Cs3AuSn4 (R3m); r2SCAN; energy of formation -0.3 eV/atom
Mn3 Na1 O6 (#63); r2SCAN+U; largest atomic moment 3.36 μB; magnetisation 0.00 T; lead of parallel spins over the best other order -10 meV per magnetic atom
Ca2 Hf1 O6 Ti1 (#14); HSE06; calculated least direct gap 4.64 eV
Cs2Al5F17 (Amm2); a learned potential, on a structure that the potential relaxed and DFT didn't; volume by a learned potential, on a structure that it relaxed and DFT didn't 13.94 Å³ per atom; formation energy by a learned potential, on a structure that it relaxed and DFT didn't -3.752 eV per atom; energy above rivals by a learned potential, on a structure that it relaxed and DFT didn't 59 meV per atom
Hf1 O8 Pb1 Zn4 (#12); r2SCAN; energy of formation -1.9 eV/atom
Ba1 S2 Sn1 (#9); HSE06; calculated least direct gap 2.33 eV; vs experiment: Ba1 S2 Sn1 (monoclinic, P21/c): band gap = 2.4 eV
Cl6 Cs2 Mn1 Pd1 (#139); PBE+U; energy of formation -1.6 eV/atom
Ge2 Ir2 Sr1 (#139); r2SCAN; density 10.77 g/cm³; energy above competing phases -98 meV/atom; cohesive energy 5.47 eV/atom; states at Fermi level 0.23 per eV per atom
tetragonal spinel magnesium manganese(III) oxide, gap: HSE06, wavelength: 589, thickness: 500; r2SCAN+U; calculated Kane energy of the transition across the least direct gap 0.14 eV
Ag1 I5 Li4 (#82); PBE; volume 34 Å³/atom
KNaO (C2/m); r2SCAN; energy of formation -1.2 eV/atom
Br1 I2 Pd1 (#5); HSE06; calculated band gap 0.5 eV
bismuth sesquioxide (Bi2O3) (#62); r2SCAN+D4; energy of formation -1.3 eV/atom; vs experiment: Bi2O3 (monoclinic, P21/c): formation enthalpy = -574 kJ/mol, or -1.19 eV/atom (298 K)
Pd2 Sr1 Tl1 (#166), non-spin-polarized; r2SCAN; energy of formation -0.5 eV/atom
ordered Ba0.75Sr0.25O (#221); GW (G0W0@r2SCAN); calculated band gap 4.0 eV
Ag1 Cl3 Co1 (#167); r2SCAN; volume 20 Å³/atom